Compound  Symmetry  Case  Theory  Remark  Result
MgLa2Co2  Immm, #71  (010) slab, 11.4 Å film  r2SCAN+rVV10  -  mean density of states in a window of roughly ±0.2 eV centred on E_F 0.801 states/eV per atom
Hf2Ta2C3  C2/m, #12  (001) slab, 15.9 Å film  rev-vdW-DF2  -  mean density of states in a window of roughly ±0.2 eV centred on E_F 0.414 states/eV per atom
Ti4NiAl7  Immm, #71  (001) slab, 6.0 Å film  HSEsol  -  mean density of states in a window of roughly ±0.2 eV centred on E_F 0.673 states/eV per atom
strontium mononitride  C2/m, #12  (001) slab, 13.3 Å film  HSE06 hybrid DFT  -  mean density of states in a window of roughly ±0.2 eV centred on E_F 0.364 states/eV per atom
Cd4FeOSe4  I-4  -  r2SCAN meta-GGA  doubtful  mean density of states in a window of roughly ±0.2 eV centred on E_F 0.147 states/eV per atom
Pt3Cu  -  (110) film, about 10 Å thick ({100} on the underlying cubic axes), with Ni for the outermost Pt  r2SCAN meta-GGA  -  mean density of states in a window of roughly ±0.2 eV centred on E_F 0.856 states/eV per atom; spin polarization P close to the Fermi level -45.93 %; largest on-site spin moment 1.131 μB
ordered Sn0.5Ge1.5C  P3m1, #156  -  r2SCAN+D3(BJ)+SOC  -  mean density of states in a window of roughly ±0.2 eV centred on E_F 0.105 states/eV per atom
BaGa3Al  -  (100) film, about 11 Å thick  HISS  doubtful  mean density of states in a window of roughly ±0.2 eV centred on E_F 0.396 states/eV per atom
Sr6MgAg  I4/mmm  (100) surface, 14.3 Å film  r2SCAN meta-GGA  -  mean density of states in a window of roughly ±0.2 eV centred on E_F 1.152 states/eV per atom
HfTaC2  P4/nmm  (100) surface, 8.0 Å film  DFT (PBEsol)  -  mean density of states in a window of roughly ±0.2 eV centred on E_F 0.320 states/eV per atom
rhodium monoarsenide  Pnma, #62  (100) slab, 14.1 Å film  DFT-LDA  -  mean density of states in a window of roughly ±0.2 eV centred on E_F 0.580 states/eV per atom
CaPdMnGe2  I-4m2  (100) surface, 8.3 Å film  DFT (PBEsol)  -  mean density of states in a window of roughly ±0.2 eV centred on E_F 0.464 states/eV per atom; largest on-site spin moment 3.419 μB